When [Ru(C5HF6O2)(H2O)4]²⁺ dissolved in water (octahedral, doublet, ligand bound by 2 carbonyl O; ligand, in any protonation state: hexafluoroacetylacetonate) is calculated with ωB97M-V/SMD//B3LYP-D4 with no outer waters, the q_IAO(Ru) is 1.42 e, the intrinsic atomic orbital charge on the hexafluoroacetylacetonate ligand is -0.39 e, the average intrinsic atomic orbital (IAO) charge per coordinated water molecule is 0.24 e, the maximum hydrogen IAO charge is 0.458 e and the unpaired spin population on the Ru atom is 0.91.

When the gas-phase reaction MoBr2 → MoBr + Br is calculated with a collision-limit estimate on ωB97M-V//PBE0-D3(BJ) (remark: not checked against measurements), the common logarithm of an upper bound on the high-pressure-limit rate constant in s⁻¹ at 200 °C is -18.8, the common logarithm of an upper bound on the high-pressure-limit rate constant in s⁻¹ at 300 °C is -12.8 and the common logarithm of an upper bound on the high-pressure-limit rate constant in s⁻¹ at 400 °C is -8.6.

When CaPdSn intermetallic in Pnma (r2SCAN structure, axes b < a < c) is calculated with r2SCAN, the ρλ along the a axis at constant λ is 29.4 ×10⁻¹⁶ Ω m², the ρ₀λ product along b (constant mean free path approximation) is 17.3 ×10⁻¹⁶ Ω m², the resistivity–mean free path product for transport along c, constant-λ approximation is 17.4 ×10⁻¹⁶ Ω m² and the ρ0λ from the directionally averaged conductivity in the constant-mean-free-path approximation is 20.1 ×10⁻¹⁶ Ω m².

We ran HSE06 on Ti on Ga's site in CuAu-I ordered InGaAs2 in P-4m2 (an ordered alloy, in its lowest form at each charge) (remark: not checked against measurements) and found that its relaxation volume ΔV_rel of the 0 charge state is 5.0 Å³, its strain derivative of the formation energy in charge state 0 under tensile biaxial strain in the (001) plane is -53 meV/% and its change in defect formation energy per % tensile strain, uniaxial stress along tetragonal [100], in charge state 0 is -26 meV/%.

When an excess chlorine atom in a-Ta2N (in one cell, at the highest saddle of the easiest endless path, with nearby atoms Ta 2.33, Ta 2.45, Ta 2.54, N 2.55, N 2.59, Ta 2.77, Ta 2.79 Å away, without zero-point energy) is calculated with RPBE on rescaled r2SCAN geometries (remark: not checked against measurements; a saddle's energy may be too low, if the glass itself settled; an unconverged hop may be higher; for H in metallic glasses such barriers are mostly above the measured ones; a learned potential made the glass), the activation energy of permeability (per atom, from Cl2 gas) is 2.76 eV.

When ZrO2 + 12.5 at.% Lu (cation basis), orthorhombic Pbca, antipolar, with 3.12% of O sites empty to balance the dopant charge (stress-free, one quasi-random Zr28Lu4O62 cell) is calculated with HSE06 on r2SCAN+rVV10 geometries (remark: not checked against measurements), the calculated band gap (counting any defect levels) is 5.3 eV.

We ran r2SCAN+rVV10//rev-vdW-DF2 on H2 adsorbed on Mo(110) already carrying 5.3 Cl adatoms per square nanometre (1.12 nm² cell) (remark: the same calculation in rev-vdW-DF2 missed its lab check on clean surfaces) and found that its adsorption energy E_ads (negative = bound) is -0.24 eV.

When w-GaN:Y with Y at 16.7% of cation sites ((0001) film at +2% biaxial strain, one quasi-random Ga40Y8N48 cell) is calculated with LDA (remark: not checked against measurements), the static dielectric tensor component ε11 = ε22 at constant strain (3 ∥ c) is 11.40 and the static relative permittivity εr along c at constant strain is 13.72.

We ran scalar-relativistic Hartree-Fock on the isolated neutral La–Lu diatomic system (lowest electronic state found, classical scattering by the repulsive part of the potential, by centre-of-mass energy) (remark: not checked against measurements) and found that its transport cross-section σtr at E = 100 eV is 5.86 Å², its transport cross-section σtr at E = 300 eV is 3.73 Å², its transport cross-section σtr at E = 1000 eV is 2.11 Å² and its transport cross-section σtr at E = 3000 eV is 1.19 Å².

We ran r2SCAN on N at the coincidence interface of Ru(0001) with N-terminated wurtzite AlN(000-1) (substituting for Ru 1.9 Å from the interface plane, one solute atom per 0.76 nm², matched at 4:3 surface cells, rotated by 30°, AlN strained by 0.5% and 0.5%) (remark: not checked against measurements; an idealized interface, with no sites tried inside the AlN) and found that its segregation energy relative to an interstitial site in bulk Ru (negative = favorable segregation) is -0.21 eV.

When thermal ALD of RuAl on Al-terminated RuAl(100) from RuCp2, then AlH3(N(CH3)3) (doses: 10 Pa for 2 s then 100 Pa for 10 s, with 5 s purges) is calculated with a mean-field microkinetic model on optB88-vdW//rev-vdW-DF2 (worse than guessing on published processes) (remark: this model missed its lab check; the model has no sink for the precursor's carbon, so any that stays limits growth; the cycles deposit an excess of the co-reactant's metal, off the film's composition; the co-reactant alone keeps depositing its own metal), the net GPC (Al, 300 °C) is 1300 atoms/nm², the net GPC (Ru, 300 °C) is 0.16 atoms/nm², the net GPC (Al, 400 °C) is 66000 atoms/nm² and the net GPC (Ru, 400 °C) is 0.40 atoms/nm².

We ran r2SCAN+rVV10 on a methanol molecule adsorbed on the clean (110) surface of GaAs (coverage 0.74 per nm², intact) (remark: this method missed its lab check) and found that its adsorption energy (negative if bound) is -1.04 eV.

When SiCl4 on 4H-SiC(000-1) terminated by one H atom per surface C atom (coverage 1.02 per nm², intact) is calculated with r2SCAN+rVV10, the net atoms-in-molecules (Bader) charge on the adsorbate is -0.01 e and the vacuum energy level shift on adsorption is -0.02 eV.

When the gas-phase reaction GaH2(SiH3) → GaH2 + SiH3 is calculated with CCSD(T)//PBE0-D3(BJ) (remark: not checked against measurements), the bond dissociation enthalpy (BDE) at 298 K is 289.8 kJ mol⁻¹.

We ran transition-state theory on r2SCAN+rVV10 on the reaction Si-Si + HF → Si-F + H-Si of one molecule with one Si-Si bond in Si52N56H16 model of Si-rich a-SiN:H with 13% hydrogen content (at one 2.34 Å bond picked as typical, with the attacked Si bonded to 3 N and 1 Si, and the leaving Si to 3 N and 1 Si at angles of 94°, 101° and 129° to the bond) (remark: not checked against measurements; the glass is a bond-switching model; other bonds change too; the highest of 2 saddles; no tunnelling or back reaction) and found that its log10 of the attempt frequency in s⁻¹ at 25 °C, including the zero-point energy factor is 13.9, its log10(k/s⁻¹) at 400 °C, with the molecule already next to the bond is -1.9, its log10 per-bond rate (s⁻¹, equilibrated with 1 bar of gas, 400 °C) is -6.7, its log10 of the attempt frequency in s⁻¹ at 400 °C, including the zero-point energy factor is 13.3, its log10(k/s⁻¹) at 900 °C, with the molecule already next to the bond is 4.4 and its log10 per-bond rate (s⁻¹, equilibrated with 1 bar of gas, 900 °C) is -1.4.

We ran r2SCAN on a Ga atom (with a share of the trapped electrons; neighbours O at 1.85, 1.89 and 1.91 Å; nearest metal Ga at 2.57 Å; 1.72 Å from the defect) at an O vacancy (charge 0; the missing O was bonded to 1 In and 2 Ga; nearest metals Ga at 1.5 Å, Ga at 1.7 Å, In at 2.4 Å, In at 3.2 Å and Ga at 3.6 Å) in amorphous InGaZnO4 (cooled at 3 K/ps) (remark: a learned potential made the glass) and found that its increase in s-electron count within the atomic sphere relative to the same atom without the defect is 0.06.